Computed values

r2SCAN+rVV10 predicts that a polar Pca2_1 ZrO2(111) slab between the (0001) faces of two ruthenium electrodes shorted together (6 cation planes thick, hcp Ru strained to fit the film, abrupt single-domain model, polarization counted from cubic fluorite, polarized from bottom to top, with one O vacancy just above cation plane 1 from the bottom (by its place in the cubic fluorite), on a site that is threefold in the bulk, one per 46 Å², neutral cell) (remark: not checked against measurements; the vacancy moved to another sort of site, and these values are for that one) has a relaxed vacancy–Zr nearest-neighbor distance of 2.04 angstrom, a relaxed vacancy–Ru nearest-neighbor distance of 1.80 angstrom and a relaxed vacancy–O nearest-neighbor distance of 2.20 angstrom.